First-principles data

According to DFT (PBE), N replacing O (NO) (next to 1 Cu and 1 La) in tetragonal SrLaCuO4 (I4mm) (12.5% N doping) has a DOS near EF (about ±0.4 eV) of 0.354 states/eV per atom. According to HSE03, orthorhombic MgCdAl2In2S8 (Imm2) has a calculated band gap of 2.6 eV. According to rVV10, an atomically thin sheet of rhombohedral GeBiSbTe4 (R3m) (2-layer) has a calculated Eg^dir of 0.472 eV. Experiment gives bulk GeBiSbTe4 (trigonal, R-3m) a band gap of 0.2 eV. According to DFT (PBEsol), a neutral Sb antisite on the P site (SbP) in monoclinic Al6As3SbP2 (Cm) (36 atoms/cell) has a mean outward NN displacement Δr around the defect of 0.207 Å and a largest host-atom relaxation distance of 0.223 Å. According to DFT-LDA, C14 TiFe2(10-10) surface (film thickness 11.9 Å) has an electron work function of 4.4 eV. According to DFT (PBEsol), a neutral Al antisite on the Sc site (AlSc) (site 1 of 2) in monoclinic Sc3Al2N5 (C2/m) (30 atoms/cell) has a calculated largest Eg near the Fermi energy of 0.622 eV and a calculated ε(lowest unoccupied) − ε(highest occupied) of 0.622 eV. According to DFT (PBE), a neutral O vacancy defect (VO) (next to 2 Ge and 1 W) in orthorhombic WGe2SiO8 (Immm) (24 atoms/cell) has a DOS near EF (about ±0.4 eV) of 0.246 states/eV per atom. At the vdW-DF-cx level, a neutral Si vacancy defect (VSi) in rhombohedral Ge3Si3N8 (R3) (28 atoms/cell) shows a calculated largest Eg near the Fermi energy of 1.970 eV and a calculated ε(lowest unoccupied) − ε(highest occupied) of 0.000 eV. At the r2SCAN0 level, a neutral S vacancy (site 1 of 3) in SnGeS3Se (P3m1) (24-atom cell) shows a calculated largest Eg near the Fermi energy of 1.417 eV and a calculated ε(lowest unoccupied) − ε(highest occupied) of 1.417 eV. According to PET-OMat-S (machine-learned potential), orthorhombic V2NbTa2C5 (Immm) has a formation energy per atom of -0.5 eV atom⁻¹. At the DFT (PBE) level, Cu replacing Si (CuSi) in orthorhombic NaAlSi (Cmme) ((110)-oriented, in-plane biaxial strain of -1%, 1 of 8 sites doped) shows a DOS near EF (about ±0.4 eV) of 0.223 states/eV per atom. At the DFT-LDA level, O substituting for C (next to 2 Hf, 2 Nb and 2 Ta) in HfTaNb2C4 (Cmmm) (12.5% O) shows a DOS near EF (about ±0.4 eV) of 0.287 states/eV per atom.